Computed values

amorphous-phase HfSiO4, reaction Si-O + HBr → Si-Br + H-O of one molecule with one Si-O bond, for one 1.61 Å Si–O bond chosen for a low-energy transition state, attacked Si bonded to 4 O, leaving O bonded to 1 Si and 1 Hf with a bond angle of 109° by r2SCAN+rVV10 (remark: a learned potential made the glass; other bonds change too; rough, as the saddle's unstable mode wasn't resolved; the attacked bond doesn't fully break; a higher saddle may lie on the way) → ZPE of the transition state minus that of the free gas and the empty glass 0.14 eV
clean Si(001)-2×1, reaction Bi (adatom) + Si (top layer) → Bi (top layer) + Si (adatom) (an adatom's exchange into the top layer), 2.36 nm² cell by HSE06-D3(BJ)//r2SCAN+rVV10 (remark: not checked against measurements; its electronic state is in doubt) → reaction energy -0.17 eV
bare Si(100), with buckled dimers (p(2×2)), reaction SiCl3* → SiCl2* + Cl* (further dissociation; following Si2Cl6 → SiCl3* + SiCl3*; the grafted Si is bonded to one Si of the surface; SiCl3 = trichlorosilyl), in-plane supercell area 1.18 nm² by HSE06-D3(BJ)//r2SCAN+rVV10 (remark: not checked against measurements; the path was followed in a higher electronic state) → activation energy barrier (E_a) 0.80 eV, reverse barrier 1.18 eV
amorphous indium gallium zinc oxide with an atomic ratio of In:Ga:Zn = 5:1:6, In atom (bonded to 5 O at 2.06 to 2.38 Å), defect-free, melt-quenched sample 7 by r2SCAN meta-GGA (remark: such values missed their lab check, which had only other elements; a learned potential made the glass; the sign means little, as η is near 1) → quadrupole coupling constant C_Q of ¹¹⁵In -274 MHz, η_Q 1
amorphous In-Ga-Zn oxide (In:Ga:Zn = 2:1:3), In atom (bonded to 5 O; 3.03 Å from the defect) at an O vacancy holding two H (charge +2; as one H on metal and a hydroxyl; the missing O was bonded to 3 In and 1 Zn; nearest metals In at 2.1 Å, In at 2.1 Å, Zn at 2.5 Å, In at 2.6 Å and Zn at 3.2 Å) by r2SCAN meta-GGA (remark: such values missed their lab check, which had only other elements; a learned potential made the glass; the sign means little, as η is near 1) → quadrupole coupling constant C_Q of ¹¹⁵In -173 MHz, η_Q 0.94
monoclinic (P21/c) HfO2 with N on 3.12% of the anion sites and compensating vacancies on 1.56% of the O sites, clamped to the polar phase's (001) plane at -2% biaxial strain, in its own lowest orientation, Hf32O61N2 cell by HSE06 on r2SCAN+rVV10 geometries (remark: not checked against measurements) → highest occupied level relative to that of the polar Pca2_1 film, aligned at the anions 0.06 eV, conduction band minimum relative to that of the polar Pca21 film (aligned at the anions) 0.11 eV
w-AlN, Si_Al–v_Al center, charge -1, spin 1/2, about C1 symmetry, nucleus: Al with 4 N at 1.86 to 1.89 Å, 1.88 Å from the atom with the most spin by r2SCAN on HSE06 geometries → ²⁷Al quadrupolar coupling constant -4.19 MHz, N↑ − N↓ in the atom's Voronoi cell 0.001 electrons
aqueous-phase Si–N bond breaking by H3PO4 in silicon nitride modeled by the Si(NH2)3-NH2 cluster, microsolvated by 2 extra waters, 1 mol/L etchant, associative route by ωB97M-V/SMD//B3LYP-D4 (remark: this method missed its lab check; ωB97M-V's Si-N barriers are far below those from measured etch rates) → maximum Gibbs energy rise from the reactants or any minimum to a later transition state at 25 °C 44.7 kJ mol⁻¹, log10(k_Eyring/s⁻¹) per bond at 25 °C with 1 mol/L etchant 5.0
amorphous indium gallium zinc oxide with an atomic ratio of In:Ga:Zn = 3:1:2, O atom (bonded to 3 In and 1 Zn; 3.94 Å from the defect) at interstitial H (charge -1; as a hydroxyl; nearest metals In at 2.5 Å, In at 2.6 Å, Zn at 2.6 Å, Zn at 2.7 Å and Zn at 2.7 Å) by r2SCAN meta-GGA (remark: not checked against measurements; a learned potential made the glass; metals trap two of the electrons, and in HSE06 such forms are almost never as stable as charge +1; includes a lasting rearrangement of the glass; without the cell's charged background, about 0.2 eV higher per unit of positive charge; with the core hole its sign may differ) → O 1s binding energy shift in the initial-state approximation, relative to the O mean in the pristine film 0.08 eV, initial-state O 1s core-level binding energy shift relative to the same atom in the defect-free structure 0.28 eV
Zr at the coincidence interface of Mo(110) with two sheets of graphene, one solute atom per 1.12 nm², matched at 16:22 surface cells, rotated by 6.2°, graphene strained by -0.1% and -2.6% by r2SCAN+rVV10 (remark: not checked against measurements; an idealized interface, with no sites tried inside the graphene) → solute segregation energy to the lowest-energy site from a substitutional site in bulk Mo (negative if bound) -1.81 eV
amorphous indium gallium zinc oxide with an atomic ratio of In:Ga:Zn = 1:3:6, Zn atom (neighbours O at 1.90, 1.96 and 1.98 Å; nearest metal Zn at 2.69 Å; 1.9 Å from the defect) at an O vacancy holding one H (charge 0; as H on metal; the missing O was bonded to 1 Ga and 3 Zn; nearest metals Zn at 1.5 Å, Zn at 1.9 Å, Zn at 2.3 Å, Ga at 2.5 Å and In at 3.6 Å) by r2SCAN meta-GGA (remark: a learned potential made the glass; it may ionize in a larger cell; this form is never the stable one in HSE06) → s-projected atomic spin population (PAW sphere) 0.052 electrons, n_p↑ − n_p↓ within the atomic PAW sphere 0.057 electrons, spin-up minus spin-down d occupation in the atom's PAW sphere 0.014 electrons
the reaction IrF6* → IrF5* + F* on Ir(211) precovered with 3.7 Al per nm², 1.09 nm² cell by optB88-vdW//rev-vdW-DF2 (remark: the same calculation in rev-vdW-DF2 missed its lab check on clean surfaces' barriers; the surface itself rearranges; it may split as it lands) → forward activation barrier from the adsorbed reactant 0.00 eV
unpassivated MgO(100) surface, ligand transfer O* + Hacnac → O-H* + acnac* (acnac = 4-iminopent-2-en-2-olate), which hands acnac to a top Mg atom (originally bonded to 5 O), 1.41 nm² slab cell by r2SCAN+rVV10 → nitrogen-magnesium distance in the transition-state geometry, for the bond that forms 3.17 Å, hydrogen-oxygen distance in the transition-state geometry, for the bond that forms 1.22 Å, H-N separation at the saddle point (bond broken in the reaction) 1.32 Å, ν_imag of the transition state (lower bound) 970 cm-1
C2 adsorbate on the CoAl(110) slab with mixed Al–Co termination and a pre-existing adlayer of 6.6 AlCl units per nm², slab cell with a surface area of 0.91 nm² by rev-vdW-DF2 → minimum bond length from adsorbed-species carbon to surface aluminum 1.96 Å, minimum bond length from adsorbed-species carbon to surface cobalt 2.09 Å, carbon–carbon bond length in the adsorbate 1.32 Å
SiO2 (amorphous, surface OH: 4.1 nm⁻²), band of the bend of OH bonded to Si (the 2nd highest in wavenumber of 3 such; one mode per cell) at the reacting site after the step O-H* + O-MoOCl3* → (O)2MoOCl2* + HCl (earlier: MoOCl4 binds at O-H and loses Cl as HCl), 1.5 nm² per periodic cell by r2SCAN+rVV10 (remark: such values missed their lab check in r2SCAN+rVV10; one small patch, and a learned potential made the glass; the product may have lower forms) → ω_harm 898 cm-1
a-InGaZnO4 at a low density of 5.24 g/cm³, Zn atom (neighbours O at 1.94, 2.05 and 2.09 Å; H at 1.54 Å; nearest metal Ga at 2.70 Å; 1.54 Å from the defect) at an O vacancy with one H 2.5 Å away (charge -1; as H on metal; the missing O was bonded to 2 In and 2 Zn; the metals nearest to the vacant site are In at 1.7 Å, Zn at 1.8 Å, In at 2.1 Å, Zn at 2.3 Å and Ga at 3.4 Å) by r2SCAN meta-GGA (remark: such values missed their lab check; a learned potential made the glass; it may ionize in a larger cell; metals trap two of the electrons, and in HSE06 such forms are almost never as stable as charge +1; the sign means little, as η is near 1) → C_Q(⁶⁷Zn) 41.2 MHz, η_Q 0.98
layered hexagonal GaN alloyed with Mg and Si (16.7% and 16.7% of the cation sublattice, respectively), flat layers imposed, wz (0001) in-plane lattice, ε_∥ = +2%, 1 SQS, Ga32Mg8Si8N48 by DFT-LDA (remark: not checked against measurements) → relative energy with respect to the wurtzite film 417.8 meV per formula unit
the reaction Co(CO)3(NO)* → Co(CO)2(NO)* + CO* on Si-terminated CoSi2(111) precovered with 2.7 N(CH3)2 per nm², 1.12 nm² cell by rev-vdW-DF2 (remark: DFT didn't follow the whole path) → Co-C separation at the saddle point for the dissociating bond 2.00 Å, magnitude of the imaginary vibrational wavenumber at the saddle point, slab kept rigid 54 cm-1, q_Bader(ads) at the TS -1.52 e, ZPE correction to the forward barrier -0.05 eV
*MoO2Cl2 → *MoOCl2 + *O on NH*-precovered Mo(321), 12.6 NH* nm⁻², slab cell with a surface area of 1.11 nm² by rev-vdW-DF2 (remark: this method missed its lab check on clean surfaces' barriers; a bond is so stretched that an adsorbate may be little more than its pieces; it may split as it lands; the barrier may be far too high, as the path may not begin at the reactant's lowest pose; the layer rearranges into a higher form than its reference, and a lower one may exist; the barrier may be far too high, as the top wasn't joined to the reactant; no saddle, as the path falls straight to the products) → barrier along the proposed path, relative to the adsorbed reactant 0.69 eV
α-Al2O3 in R-3c, Si_Al–Zn_Al center, charge 0, atom: Zn with 6 O at 1.91 to 2.25 Å, part of the defect by r2SCAN meta-GGA → Zn Bader charge q (ground state) 1.35 e
pristine monoclinic HfO2(001), surface O atom (bonded to 2 Hf, and to Al of the adsorbate; 0.1 Å above the adsorbate-free surface's top heavy atom; one of 2 alike) beside reacted AlMe2(OiPr) (split into C4H10AlO (on Hf and O) and CH3 (on Hf)), coverage 0.95 × 10¹⁴ cm⁻² by HSE06 ΔSCF on r2SCAN+rVV10 geometries (remark: its lab check passed, but had no case like this; the surface is metastable, as it has a lower form; other products may be lower) → O 1s BE (vs. E_vac of the adsorbate-free surface, one-point calibration to experiment) 536.12 eV, O 1s CLS relative to the substrate component 0.07 eV
a shorted capacitor of tetragonal (P4mm) PbZr0.5Ti0.5O3 (001) between Ir-ended IrAl(001) electrodes, 17 cation planes thick, ending in PbO, ordered alloy, CsCl-type IrAl strained to fit the film, abrupt single-domain model, at the interface that the polarization points toward by r2SCAN+rVV10 (remark: not checked against measurements; the electrode is strained by up to 5.7%) → area-normalised count of contacts from film lead to electrode iridium 6.3 per nm², shortest distance from a film lead atom to an electrode iridium atom 2.63 Å, average Pb(film)–Ir(electrode) bond length 2.63 Å
gas-phase dissociative ionization e⁻ + YCl3(SMe2) → YCl3 + Me2S⁺ + 2 e⁻ by CCSD(T)//ωB97X-D3(BJ) (remark: not checked against measurements) → thermodynamic threshold energy at 0 K 9.94 eV
dissociation step cyclo[CH(O)CHCHCHCHCH]_ads → C6H6_ads + O_ads on the Rh(100) slab by rev-vdW-DF2 (remark: this method missed its lab check) → forward activation barrier from the adsorbed reactant 0.36 eV